r2SCAN+rVV10 gives Nd2TeS2(10-10) surface (space group P-3m1) (top layer a half-occupied layer of Te, then NdS) a surface energy of 0.85 J/m2.

r2SCAN meta-GGA predicts that intermetallic CaMnSn(101) surface (space group P4/nmm) (top layer Ca, then Mn) has a surface energy of 0.94 J/m2.

r2SCAN meta-GGA gives Ti2N2S(10-10) surface (space group P63/mmc) (top layer a half-occupied layer of S, then TiN) a surface energy of 1.02 J/m2.

r2SCAN+rVV10 gives the (110) surface of HoPo (space group Fm-3m) (ending in HoPo over HoPo) a surface energy of 0.77 J/m2.

r2SCAN+rVV10 predicts that the (100) surface of Sr2SeS (space group P4/mmm) (ending in half a plane of SrSe over SrS) has a surface energy of 0.79 J/m2.

r2SCAN meta-GGA gives Mn5Si3-type Zr5Si3(0001) surface (space group P63/mcm) (top layer a half-occupied layer of Zr, then Zr3Si3) a surface energy of 1.89 J/m2.

r2SCAN+rVV10 predicts that the (010) surface plane of Ag2InSnS4 (silver indium tin sulfide) (space group Pmn21) (top layer 2 S, then 2 Ag) has a surface energy of 0.30 J/m2.

r2SCAN meta-GGA predicts that intermetallic CeSn3(111) surface (space group Pm-3m) (top layer CeSn3, then CeSn3) has a surface energy of 0.56 J/m2.